Simulation summary

We ran LAK on r²SCAN geometries on a hydroxyl's H at an O vacancy holding two H (charge +2) in a-InGaO (In:Ga = 1:5) (remark: such values missed their lab check, which had only other elements; a learned potential made the glass; some sites include a lasting rearrangement of the glass) and found that its ²H quadrupole coupling e²qQ/h (C_Q), average magnitude over 9 sites is 0.216 MHz, its smallest absolute ²H quadrupole coupling constant C_Q among 9 sites is 0.163 MHz, its maximum magnitude of the ²H quadrupolar coupling constant C_Q over 9 sites is 0.289 MHz and its 1σ spread in the magnitude of C_Q(²H) across 9 sites is 0.041 MHz. When a hydroxyl's H at an O vacancy holding two H (charge +2) in amorphous InGaZnO_x (In/Ga/Zn molar ratio 5/1/3) is calculated with r²SCAN (remark: such values missed their lab check, which had only other elements; a learned potential made the glass; some sites include a lasting rearrangement of the glass), the ²H quadrupole coupling e²qQ/h (C_Q), average magnitude over 6 sites is 0.218 MHz, the smallest absolute ²H quadrupole coupling constant C_Q among 6 sites is 0.144 MHz, the maximum magnitude of the ²H quadrupolar coupling constant C_Q over 6 sites is 0.276 MHz, the 1σ spread in the magnitude of C_Q(²H) across 6 sites is 0.045 MHz, the ²H quadrupole coupling constant magnitude C_Q averaged over the 3 sites where the parent O is coordinated by 3 In is 0.205 MHz and the mean abs(C_Q) for ²H over the 3 sites whose O is coordinated to 1 In + 2 Zn is 0.230 MHz. We ran HSE06 on r²SCAN geometries on a hydroxyl's H at interstitial H (charge -1; with two electrons trapped on metals) in a-InZnO (In:Zn = 1:2) (remark: such values missed their lab check, which had only other elements; a learned potential made the glass; most sites may ionize in a larger cell; most sites include a lasting rearrangement of the glass; most sites are probably less stable than at charge +1) and found that its mean abs(C_Q) for ²H over the 8 sites whose O is coordinated to 1 In + 2 Zn is 0.253 MHz, its ²H quadrupole coupling constant magnitude C_Q averaged over the 3 sites where the parent O is coordinated by 2 Zn is 0.252 MHz and its ²H quadrupole coupling constant magnitude C_Q averaged over the 7 sites where the parent O is coordinated by 3 Zn is 0.263 MHz. When a hydroxyl's H at an O vacancy holding two H (charge +2) in amorphous In-Ga-Zn oxide (In:Ga:Zn = 1:2:1) is calculated with r²SCAN (remark: such values missed their lab check, which had only other elements; a learned potential made the glass; some sites include a lasting rearrangement of the glass), the ²H quadrupole coupling e²qQ/h (C_Q), average magnitude over 8 sites is 0.229 MHz, the smallest absolute ²H quadrupole coupling constant C_Q among 8 sites is 0.137 MHz, the maximum magnitude of the ²H quadrupolar coupling constant C_Q over 8 sites is 0.306 MHz and the 1σ spread in the magnitude of C_Q(²H) across 8 sites is 0.057 MHz. We ran LAK on r²SCAN geometries on an H on metal at an O vacancy holding one H (charge -1; with two electrons trapped on metals) in a-InGaZnO4 (remark: such values missed their lab check, which had only other elements; a learned potential made the glass; most sites may ionize in a larger cell; some sites aren't minima in HSE06; some sites include a lasting rearrangement of the glass; most sites are probably less stable than at charge +1) and found that its ²H quadrupole coupling e²qQ/h (C_Q), average magnitude over 66 sites is 0.068 MHz, its smallest absolute ²H quadrupole coupling constant C_Q among 66 sites is 0.030 MHz, its maximum magnitude of the ²H quadrupolar coupling constant C_Q over 66 sites is 0.105 MHz, its 1σ spread in the magnitude of C_Q(²H) across 66 sites is 0.016 MHz, its size of the quadrupole coupling C_Q of ²H, mean over the 7 sites where it's bonded to 1 Ga is 0.080 MHz and its average absolute quadrupolar coupling constant C_Q of H-2, 14 sites bonded to 1 Ga and 1 Zn is 0.074 MHz. When an H on metal at two interstitial H from a split H2 (charge 0) in a-InZnO (In:Zn = 2:1) is calculated with r²SCAN (remark: such values missed their lab check, which had only other elements; a learned potential made the glass), the ²H quadrupole coupling e²qQ/h (C_Q), average magnitude over 4 sites is 0.041 MHz, the smallest absolute ²H quadrupole coupling constant C_Q among 4 sites is 0.031 MHz, the maximum magnitude of the ²H quadrupolar coupling constant C_Q over 4 sites is 0.058 MHz and the 1σ spread in the magnitude of C_Q(²H) across 4 sites is 0.012 MHz.